Computed values

* Ir4GeSi3 (space group Pm): r2SCAN meta-GGA unscreened intraband plasma energy 4.32 eV, lowest of the three principal unscreened plasma energies 2.36 eV, lowest-energy plasmon 22.52 eV, solar-weighted absorptance of an optically thick sample 55 %, daylight transmission at 10 nm thickness 39 %, spectral width of the hyperbolic regime 0.52 eV
* Ti3Ni4As4 (space group I-42m): r2SCAN meta-GGA per-atom electron population of the occupied Ti(3d) states 2.9, titanium 3d band centre (filled states only, valence band top at zero) -2.16 eV, per-atom electron population of the occupied Ni(3d) states 8.8, nickel 3d band centre (filled states only, valence band top at zero) -2.28 eV, per-atom electron population of the occupied As(4s) states 1.6, arsenic 4s band centre (filled states only, valence band top at zero) -11.47 eV
* Rh2VTe6 (space group C2/m): r2SCAN+rVV10 per-atom electron population of the occupied Te(5p) states 4.1, tellurium 5p band centre (filled states only, Fermi level at zero) -3.11 eV
* Ca2ZnRhO6 (space group C2/m): r2SCAN meta-GGA calculated minimum direct band gap 0.54 eV
* Fe6Ga (space group R-3m): r2SCAN meta-GGA density of states at the Fermi level 0.44 per eV per atom
* La4Ti3O12 (space group R-3): r2SCAN meta-GGA bulk elastic modulus 165 GPa
* Cr3W(PO4)6 (space group P1): r2SCAN+U minimum P–O interatomic distance 1.50 Å, minimum Cr–O interatomic distance 1.83 Å, minimum W–O interatomic distance 1.88 Å
* KFe(NO3)(PO4) (space group P-1): r2SCAN+U magnetic moment per atom 0.00 μB per atom